Calculated properties

| Formula | Space group | Case | Method | Surface energy σ [J/m^2] |
|---|---|---|---|---|
| PdCaBN(100) slab | P4/nmm, tetragonal | t_film = 16.8 Å | PET-MAD-S 1.6 (machine-learned potential) | 1.32 |